When an O atom (in Cl2OV; bonded to V) of the adsorbed product of the step Si-H* + VOCl3 → Si-VOCl2* + HCl on H-terminated Si(100)-(2×1) (one H per dimer atom) (coverage = 0.85/nm2) is calculated with HSE06 ΔSCF on r2SCAN+rVV10 geometries (remark: its lab check passed, but had no case like this; the product may have lower forms; less sure, as electrons probably drifted into a level that the hole pulls down), the BE(O 1s) relative to E_vac of the surface prior to adsorption (single-line experimental calibration) is 535.40 eV.

When dissociation of hexafluoroacetylacetonate from TaCl4(hfac) in the gas phase (hfac: hexafluoroacetylacetonato) is calculated with PBE0-D3(BJ)//ωB97X-D3(BJ) (remark: not checked against measurements), the D_0 is 4.16 eV.

We ran PBEsol on the band of the O-H stretch of weakly hydrogen-bonded OH bonded to Si (the higher in wavenumber of 2 such; 2 modes per cell) at the reacting site before the step O-H* + RuCp2 → O-Ru(C5H5)* + CpH on α-cristobalite SiO2(101) with 4.9 single silanols per nm² (1.6 nm² cell) (remark: not checked against measurements; rough, from few k-points) and found that its in-plane IR intensity per cell (x + y) is 790 km/mol.

When the gas-phase ligand exchange PtH2(MeCp)(CH3) + SiH4 → PtH3(MeCp) + SiH3CH3 is calculated with ωB97M-V//ωB97X-D3(BJ), the κ_Eck at 100 °C for the highest-lying TS is 1.1, the κ_Eck at 200 °C for the highest-lying TS is 1, the κ_Eck at 300 °C for the highest-lying TS is 1 and the κ_Eck at 400 °C for the highest-lying TS is 1.

When an In atom (bonded to 5 O and 1 H; to 6 O without the defect; 2.15 Å from the defect) at an O vacancy holding two H (charge 0; as two H on metals; the missing O was bonded to 3 Ga; nearest metals Ga at 2.1 Å, Ga at 2.3 Å, Ga at 2.9 Å, Zn at 3.0 Å and Ga at 3.2 Å) in amorphous InGaZnO_x (In/Ga/Zn molar ratio 1/4/1) is calculated with r²SCAN (remark: not checked against measurements; a learned potential made the glass; includes a lasting rearrangement of the glass; with the core hole its sign may differ), the initial-state chemical shift of the In 1s binding energy from its mean in the defect-free film is 0.07 eV and the In 1s binding energy shift without final-state effects, relative to the same atom in the absence of the defect is 0.28 eV.

When an O vacancy near the Al2O3/Ga-terminated GaAs(001) interface (5.9 Å into the amorphous Al2O3 from interface 2, the lower cation-terminated (001) face of GaAs against Al2O3, at a site bonded to 3 Al, Fermi level at the VBM of GaAs, against O2 molecules) is calculated with HISS (remark: one site in one model; not checked against measurements), the defect formation energy in charge state +1 is 5.47 eV and the defect formation energy in charge state 0 is 6.67 eV.

When CH3CH2CH2CH3(ads) on Rh(100) is calculated with RPBE//rev-vdW-DF2 (remark: the same calculation in rev-vdW-DF2 missed its lab check), the adsorption energy (negative values indicate binding) is 0.34 eV and the ΔE_form (ref. CH4(g) and H2(g)) is 2.72 eV.

We ran DD-PBE0 on HSE06 geometries on a nearest-neighbor B_C–V_C pair in 3C-silicon carbide (space group F-43m) (3C polytype, charge 0, spin 1/2, about Cs symmetry, nucleus: Si with 3 C at 1.87 to 1.92 Å, with the most spin) and found that its ∫(ρ↑ − ρ↓) dV over the atom's Voronoi cell is 0.176 electrons.